formula & symmetry & system & theory & remark & result \\
\hline
MnCu3 & #47 & -1.5% biaxial strain in the (001) plane & GGA-PBEsol & - & maximum first-shell Mn–neighbour separation r_max 2.588 Å; lattice strain perpendicular to the (001) planes 1.218 % \\
MnI2 & #12 & +1.6% uniaxial strain along [010] & rev-vdW-DF2 & - & maximum first-shell Mn–neighbour separation r_max 2.891 Å; mean transverse strain ε_trans -0.417 % \\
CoMnSc & #38 & - & GGA-PBE & doubtful & maximum first-shell Mn–neighbour separation r_max 2.518 Å \\
sidorenkite (MnNa3CPO7) & - & -0.8% uniaxial strain along [010] & GGA-PBEsol & - & maximum first-shell Mn–neighbour separation r_max 2.385 Å; mean transverse strain ε_trans 0.188 % \\
NiPtFeMn & #65 & - & LDA & - & maximum first-shell Mn–neighbour separation r_max 2.103 Å \\
PtMnTe2 & #44 & +2.4% biaxial strain in the (001) plane & GGA-PBEsol & - & maximum first-shell Mn–neighbour separation r_max 2.837 Å; lattice strain perpendicular to the (001) planes -2.683 % \\
MnVRbO6 & #74 & - & LDA & - & maximum first-shell Mn–neighbour separation r_max 1.776 Å \\